First-principles data

At the r2SCAN+rVV10 level, the reaction Ru(dmpd)2 → Ru(dmpd)* + dmpd* (Ru(dmpd)2 = bis(2,4-dimethylpentadienyl)ruthenium) at a full inhibitor layer of butanethiol (bound by BuSH → C4H9S* + ½ H2; 6.1 per nm²), less one molecule per cell, on clean Cu(111) (1.48 nm² cell) (remark: not checked against measurements; a surface atom is drawn up, over an unknown barrier; from a constrained structure, not a true saddle; its electronic state is in doubt) shows a transition-state energy (relative to the separated reactants) of 4.78 eV, an activation barrier (from the adsorbed state) of 5.41 eV and a shift of the transition-state energy by the inhibitor (inhibited less uninhibited surface, each at its best site) of 4.49 eV. According to optB88-vdW//r2SCAN+rVV10, the reaction O-H* + HfCp(NMe2)3 → O-Hf(C5H5)(NMe2)2* + HNMe2 (HfCp(NMe2)3 = (cyclopentadienyl)tris(dimethylamido)hafnium) at a full inhibitor layer of CF3COOH (bound by CF3COOH + OH* → C2O2F3* + H2O; 3.4 per nm²), less one molecule per cell, on amorphous SiO2 with 4.1 OH per nm² (1.45 nm² cell) (remark: not checked against measurements; one patch of a glass that a learned potential made; the slab has a lower form) has a transition-state energy (relative to the separated reactants) of -1.13 eV, a shift of the transition-state energy by the inhibitor (inhibited less uninhibited surface, each at its best site) of 0.77 eV, a reaction energy (from the separated reactants to the adsorbed products) of -1.51 eV and a reaction energy (from the separated reactants to the separated products) of -1.19 eV. According to RPBE//r2SCAN+rVV10, the reaction C3H7O* + H2 → iPrOH + H* at a full inhibitor layer of isopropanol (bound by iPrOH → C3H7O* + ½ H2; 4.0 per nm²) on clean W(110) (1.48 nm² cell) (remark: r2SCAN+rVV10 missed its lab check on layers' densities and losses; a barrierless path may exist; a higher saddle may lie on the way) has a transition-state energy (relative to the separated reactants) of 0.54 eV and a largest barrier from a minimum on the path itself of 1.48 eV. At the transition-state theory on rev-vdW-DF2//r2SCAN+rVV10 level, the reaction O-[C3H9Si]* + HfCl4 → O-HfCl3* + [C3H9Si]Cl at a full inhibitor layer of (dimethylamino)trimethylsilane (bound by SiMe3(NMe2) + H* → SiC3H9* + C2H7N; 3.1 per nm²), less one molecule per cell, on (1̄11) facet of monoclinic HfO₂ bearing 2.3 terminal and 2.3 bridging hydroxyl (OH) groups per square nanometer (1.31 nm² cell, gas at 10 Pa) (remark: not checked against measurements; the reference layer relaxed to a lower form; with estimated vibrations) shows a log10 of the rate constant of the reaction from the adsorbed state in s⁻¹ (250 °C) of 0.2. According to r2SCAN+rVV10, the reaction MoO2(acac)* + H2 → MoHO2* + Hacac on amorphous Si3N4 with 4.3 NH2 and 4.3 NH per nm², carrying the product of N-H* + MoO2(acac)2 → N-MoO2(acac)* + Hacac (2.33 nm² cell) (remark: one patch of a glass that a learned potential made; the precursor's own reaction is doubtful; the reference surface relaxed to a lower form; the slab has a lower form) has a H-O distance at the transition state (a bond that the reaction forms) of 1.35 Å, a Mo-H distance at the transition state (a bond that the reaction forms) of 1.92 Å, a H-H distance at the transition state (a bond that the reaction breaks) of 0.91 Å, a Mo-O distance at the transition state (a bond that the reaction breaks, shorter of two) of 2.11 Å, a Mo-O distance at the transition state (a bond that the reaction breaks, longer of two) of 2.96 Å and a lower bound on the transition state's imaginary frequency of 695 cm-1. At the RPBE//r2SCAN+rVV10 level, (benzene)(1,3-cyclohexadiene)ruthenium adsorbed on TiN(111) with a full monolayer of O at the next-layer N lattice sites and 1/3 ML H bonded to O (0.93 nm² cell) (remark: not checked against measurements) shows a molecular adsorption energy (negative if bound) of 0.19 eV. At the transition-state theory on r2SCAN+rVV10 level, the reaction C5H13O2Si* + H2 → C5H14O2Si + H* at a full inhibitor layer of trimethoxy(propyl)silane (bound by Si(nPr)(OMe)3 → SiC5H13O2* + CH2O* + ½ H2; 2.0 per nm²) on clean Mo(110) (1.54 nm² cell, gas at 10 Pa) (remark: this method missed its lab check on layers' densities and losses; with estimated vibrations) shows a Arrhenius activation energy of desorption of the gaseous product (250 °C) of 1.73 eV, a log10 of the prefactor of desorption of the gaseous product in s⁻¹ (250 °C) of 21.1 and a log10 of the rate constant of desorption of the gaseous product in s⁻¹ (250 °C) of 4.4. At the optB88-vdW//r2SCAN+rVV10 level, the reaction O-H* + MoCl5 → O-MoCl4* + HCl on OH/H-terminated Si₀.₅Ge₀.₅(100) (Si-OH and Ge-H on every dimer, alternating from side to side along the row) (1.22 nm² cell) (remark: not checked against measurements; one random arrangement of the alloy) shows a reaction energy (from the separated reactants to the adsorbed products) of -1.33 eV, a reaction energy (from the separated reactants to the separated products) of -0.95 eV and a desorption energy of the gaseous product of 0.37 eV. According to transition-state theory on r2SCAN+rVV10, the reaction C2H3O2* + H2O → AcOH + OH* at a full inhibitor layer of acetic acid (bound by AcOH → C2H3O2* + ½ H2; 7.2 per nm²) on clean Pt(111) (1.67 nm² cell, gas at 10 Pa) (remark: this method missed its lab check on layers' densities and losses; a higher saddle may lie on the way) has a log10 of the reverse rate constant in s⁻¹ (250 °C) of 7.4 and a log10 of the reaction probability per collision (250 °C) of -7.0. At the rev-vdW-DF2//r2SCAN+rVV10 level, the reaction C4H12NOSi* + H* → C4H13NOSi at a full inhibitor layer of bis(dimethylamino)dimethylsilane (bound by SiMe2(NMe2)2 + H* → SiC4H12N* + C2H7N; 2.8 per nm²) on w-CoO(0001) with a bridging OH density of 5.7 × 10¹⁴ cm⁻² (Co native oxide model) (1.40 nm² cell) (remark: r2SCAN+rVV10 missed its lab check on layers' densities and losses; the saddle may be that of another motion; this method nearly closes the oxide's gap) shows an activation barrier of 1.26 eV. According to transition-state theory on optB88-vdW//r2SCAN+rVV10, tricarbonyl(trimethylenemethane)ruthenium adsorbed on a full inhibitor layer of 1,2-ethanedithiol (bound by ethanedithiol → C2H5S2* + ½ H2; 3.2 per nm²), less one molecule per cell, on clean Ru(0001) (1.57 nm² cell) (remark: not checked against measurements; the inhibitors move aside, over an unknown barrier; with estimated vibrations) has a Arrhenius activation energy of molecular desorption (250 °C) of 2.44 eV, a log10 of the rate constant of molecular desorption in s⁻¹ (150 °C) of -11.0, a log10 of the rate constant of molecular desorption in s⁻¹ (250 °C) of -5.4 and a log10 of the rate constant of molecular desorption in s⁻¹ (350 °C) of -1.6. According to transition-state theory on optB88-vdW//r2SCAN+rVV10, H2 adsorbed on amorphous MoO3 with 4.1 OH per nm² (a model of molybdenum's native oxide), carrying the product of Mo(MeCp)(CO)2(NO) → Mo(MeCp)(CO)(NO)* + CO (1.46 nm² cell, gas at 10 Pa) (remark: not checked against measurements; one patch of a glass that a learned potential made; the precursor's own reaction is doubtful) has a log10 of the equilibrium fractional coverage by the intact molecule, ignoring reactions (250 °C) of -7.8. According to transition-state theory on r2SCAN+rVV10, the reaction Ru(EtCp)2 → C14H17Ru* + H* (by C-H scission; Ru(EtCp)2 = bis(ethylcyclopentadienyl)ruthenium) at a full inhibitor layer of (dimethylamino)trimethylsilane (bound by SiMe3(NMe2) + H* → SiC3H9* + C2H7N; 2.5 per nm²) on amorphous RuO₂ film on Ru(0001) bearing 3.8 OH/nm² (model of the native oxide on Ru) (1.57 nm² cell, gas at 10 Pa) (remark: not checked against measurements; from a constrained structure, not a true saddle; one patch of a glass that a learned potential made; with estimated vibrations) has a log10 of the prefactor of the reaction from the adsorbed state in s⁻¹ (250 °C) of 13.5, a log10 of the rate constant of the reaction from the adsorbed state in s⁻¹ (250 °C) of -9.2 and a log10 of the forward rate per site in s⁻¹, ignoring the reverse reaction (250 °C) of -17.5. At the HSE06-D3(BJ)//r2SCAN+rVV10 level, the reaction Ru(CO)3(dmbd·H)* + H2 → RuH(CO)3(dmbd·H)* + H* (with that H on an atom that held the fragment) on amorphous WO3 with 4.1 OH per nm² (a model of tungsten's native oxide), carrying the product of O-H* + Ru(dmbd)(CO)3 → O-Ru(CO)3(dmbd·H)* (1.46 nm² cell) (remark: not checked against measurements; an unconfirmed saddle; one patch of a glass that a learned potential made) shows an activation barrier (from the adsorbed state) of 1.11 eV and a transition-state energy (relative to the separated reactants) of 0.95 eV. According to ωB97M-V//r2SCAN+rVV10, trimethylindium adsorbed on a full inhibitor layer of aniline (bound by aniline + OH* → C6H6N* + H2O; 4.5 per nm²), less one molecule per cell, on amorphous Al₂O₃ with 7.2×10¹⁴ OH/cm² (1.11 nm² cell) (remark: not checked against measurements; one patch of a glass that a learned potential made; the slab has a lower form) has a molecular adsorption energy (negative if bound) of -1.25 eV. At the transition-state theory on HSE06-D3(BJ)//r2SCAN+rVV10 level, the reaction MoF6 → MoF5* + F* on hydroxylated wurtzite ZnO(0001) (5.6 bridging OH/nm²) (1.08 nm² cell, gas at 10 Pa) (remark: r2SCAN+rVV10 missed its lab check on sticking probabilities; includes a rearrangement of the surface; other bonds change too; the polar slab has an unscreened field; the product can fall back, so it assumes a further step that takes 1 s) shows a log10 of the net rate per site in s⁻¹, ignoring competing reactions (150 °C) of 4.0, a log10 of the net rate per site in s⁻¹, ignoring competing reactions (250 °C) of 3.6, a log10 of the net rate per site in s⁻¹, ignoring competing reactions (350 °C) of 3.2 and a log10 of the net rate per site in s⁻¹, ignoring competing reactions (450 °C) of 2.9.